DFT results

AgMg₂WO₆ (silver magnesium tungsten oxide) (#1) by r²SCAN -> electron DOS effective mass 2.4 mₑ, CB effective density of states at 300 K 9.6e+19 cm^-3, energy of the next same-spin conduction band above the lowest conduction band 2.56 eV, energy separation to the opposite-spin conduction band minimum 2.53 eV, hole effective mass mp* 2.1 mₑ, mh* (DOS) 1.7 mₑ
TlCrMo₂O₈ (thallium chromium molybdenum oxide) (#164) by r²SCAN+U -> electron DOS effective mass 2.8 mₑ, CB effective density of states at 300 K 1.2e+20 cm^-3, energy of the next same-spin conduction band above the lowest conduction band 0.01 eV, hole effective mass mp* 5.6 mₑ, mh* (DOS) 11 mₑ, NV (300 K) 8.7e+20 cm^-3
CaMgVO4F (C2/c) by r²SCAN -> electron DOS effective mass 6.0 mₑ, CB effective density of states at 300 K 3.7e+20 cm^-3, energy separation to the next conduction band 0.04 eV, hole effective mass mp* 5.1 mₑ, mh* (DOS) 8.1 mₑ, NV (300 K) 5.8e+20 cm^-3
RbTl₃(SeO₄)₂ (#164) by r²SCAN -> electron DOS effective mass 1.0 mₑ, CB effective density of states at 300 K 2.7e+19 cm^-3, energy separation to the next conduction band 0.68 eV, hole effective mass mp* 3.2 mₑ, mh* (DOS) 6.6 mₑ, NV (300 K) 4.2e+20 cm^-3
CsBSe3 (Cc) by r²SCAN+rVV10 -> electron DOS effective mass 2.8 mₑ, CB effective density of states at 300 K 1.2e+20 cm^-3, energy separation to the next conduction band 0.00 eV, hole effective mass mp* 1.4 mₑ, mh* (DOS) 2.0 mₑ, NV (300 K) 7.1e+19 cm^-3
Co3(P2O7)2 (P21/c) by r²SCAN+U -> electron DOS effective mass 10 mₑ, CB effective density of states at 300 K 8.4e+20 cm^-3, energy of the next same-spin conduction band above the lowest conduction band 0.46 eV, hole effective mass mp* 3.3 mₑ, mh* (DOS) 6.6 mₑ, NV (300 K) 4.2e+20 cm^-3
C24H22Na2O12P4 (P-1) by r²SCAN+rVV10 -> electron DOS effective mass 6.4 mₑ, CB effective density of states at 300 K 4.1e+20 cm^-3, energy separation to the next conduction band 0.13 eV, hole effective mass mp* 10 mₑ, mh* (DOS) 7.3 mₑ, NV (300 K) 5e+20 cm^-3
CaSiTeO₆ (#149) by r²SCAN -> electron DOS effective mass 0.59 mₑ, CB effective density of states at 300 K 1.1e+19 cm^-3, energy separation to the next conduction band 3.84 eV, hole effective mass mp* 6.9 mₑ, mh* (DOS) 14 mₑ, NV (300 K) 1.3e+21 cm^-3
ReIn₂H₅ (rhenium indium hydride) (#107) by r²SCAN+rVV10 -> electron DOS effective mass 0.43 mₑ, CB effective density of states at 300 K 7e+18 cm^-3, energy separation to the next conduction band 1.11 eV, hole effective mass mp* 0.64 mₑ, mh* (DOS) 2.3 mₑ, NV (300 K) 8.6e+19 cm^-3
Sr₂BiInTe₅ (strontium bismuth indium telluride) (#36) by r²SCAN+rVV10 -> electron DOS effective mass 0.24 mₑ, CB effective density of states at 300 K 2.9e+18 cm^-3, energy separation to the next conduction band 0.45 eV, hole effective mass mp* 0.49 mₑ, mh* (DOS) 1.9 mₑ, NV (300 K) 6.5e+19 cm^-3
BiPdCl₆ (bismuth palladium chloride) (#12) by r²SCAN+rVV10 -> electron DOS effective mass 0.97 mₑ, CB effective density of states at 300 K 2.4e+19 cm^-3, energy of the next same-spin conduction band above the lowest conduction band 0.39 eV, hole effective mass mp* 1.0 mₑ, mh* (DOS) 4.4 mₑ, NV (300 K) 2.3e+20 cm^-3
U₆O₁₁ (uranium oxide) (#8) by r²SCAN+U -> electron DOS effective mass 6.8 mₑ, CB effective density of states at 300 K 4.4e+20 cm^-3, energy of the next same-spin conduction band above the lowest conduction band 0.01 eV, energy separation to the opposite-spin conduction band minimum 0.19 eV, hole effective mass mp* 15 mₑ, mh* (DOS) 12 mₑ
kesterite-type Ag₂ZnGeSe₄ by r²SCAN -> electron DOS effective mass 0.10 mₑ, CB effective density of states at 300 K 8e+17 cm^-3, energy separation to the next conduction band 1.86 eV, hole effective mass mp* 0.59 mₑ, mh* (DOS) 0.73 mₑ, NV (300 K) 1.6e+19 cm^-3
CsPuH₂Br₈ (#2) by r²SCAN+rVV10 -> electron DOS effective mass 22 mₑ, CB effective density of states at 300 K 2.7e+21 cm^-3, energy of the next same-spin conduction band above the lowest conduction band 0.10 eV, hole effective mass mp* 6.3 mₑ, mh* (DOS) 7.8 mₑ, NV (300 K) 5.5e+20 cm^-3
Dy3FeGaSe7 (P63) by r²SCAN -> electron DOS effective mass 7.0 mₑ, CB effective density of states at 300 K 4.6e+20 cm^-3, energy of the next same-spin conduction band above the lowest conduction band 0.20 eV, hole effective mass mp* 3.3 mₑ, mh* (DOS) 3.0 mₑ, NV (300 K) 1.3e+20 cm^-3
Am(BF₄)₂ (#12) by r²SCAN -> electron DOS effective mass 0.45 mₑ, CB effective density of states at 300 K 7.5e+18 cm^-3, energy of the next same-spin conduction band above the lowest conduction band 1.25 eV, energy separation to the opposite-spin conduction band minimum 0.75 eV, mh* (DOS) 38 mₑ, NV (300 K) 5.9e+21 cm^-3
ErScO2Se (P21/m) by r²SCAN -> electron DOS effective mass 1.3 mₑ, CB effective density of states at 300 K 3.9e+19 cm^-3, energy separation to the next conduction band 0.00 eV, hole effective mass mp* 0.75 mₑ, mh* (DOS) 1.9 mₑ, NV (300 K) 6.7e+19 cm^-3
Rb₂S₂ (rubidium sulfide) (#71) by r²SCAN+rVV10 -> electron DOS effective mass 1.2 mₑ, CB effective density of states at 300 K 3.2e+19 cm^-3, energy separation to the next conduction band 1.68 eV, hole effective mass mp* 2.4 mₑ, mh* (DOS) 2.4 mₑ, NV (300 K) 9.1e+19 cm^-3
Sr₂FeTaO₆ (strontium iron tantalum oxide) (#225) by r²SCAN+U -> electron DOS effective mass 5.2 mₑ, CB effective density of states at 300 K 3e+20 cm^-3, energy of the next same-spin conduction band above the lowest conduction band 0.00 eV, hole effective mass mp* 1.1 mₑ, mh* (DOS) 2.9 mₑ, NV (300 K) 1.2e+20 cm^-3
Bi₃BO₆ (#62) by r²SCAN -> electron DOS effective mass 3.1 mₑ, CB effective density of states at 300 K 1.4e+20 cm^-3, energy separation to the next conduction band 0.00 eV, hole effective mass mp* 1.7 mₑ, mh* (DOS) 1.8 mₑ, NV (300 K) 6.3e+19 cm^-3
orthorhombic Ca₂Si by r²SCAN -> electron DOS effective mass 0.39 mₑ, CB effective density of states at 300 K 6.2e+18 cm^-3, energy separation to the next conduction band 0.64 eV, hole effective mass mp* 0.56 mₑ, mh* (DOS) 0.90 mₑ, NV (300 K) 2.1e+19 cm^-3
Hf2Pt2AlSb (I-42d) by r²SCAN -> electron DOS effective mass 0.83 mₑ, CB effective density of states at 300 K 1.9e+19 cm^-3, energy separation to the next conduction band 0.02 eV, hole effective mass mp* 1.1 mₑ, mh* (DOS) 4.9 mₑ, NV (300 K) 2.8e+20 cm^-3
RbLiBaF₄ (rubidium lithium barium fluoride) (#63) by r²SCAN -> electron DOS effective mass 0.67 mₑ, CB effective density of states at 300 K 1.4e+19 cm^-3, energy separation to the next conduction band 0.29 eV, hole effective mass mp* 4.5 mₑ, mh* (DOS) 7.4 mₑ, NV (300 K) 5e+20 cm^-3
VSb₂F₈ (#15) by r²SCAN+U -> electron DOS effective mass 0.88 mₑ, CB effective density of states at 300 K 2.1e+19 cm^-3, energy of the next same-spin conduction band above the lowest conduction band 0.22 eV, energy separation to the opposite-spin conduction band minimum 0.07 eV, mh* (DOS) 19 mₑ, NV (300 K) 2.1e+21 cm^-3